Computed values

## CrOF (Pca2₁)
r2SCAN+U results
theoretical density: 4.64 g/cm^3
formation energy ΔEcp relative to the most competing phases: 63 meV/atom

## ZrPdCuIn (F-43m)
r²SCAN results
theoretical density: 9.12 g/cm^3
cohesive energy: 4.55 eV atom⁻¹
density of states at the Fermi energy: 0.37 per eV per atom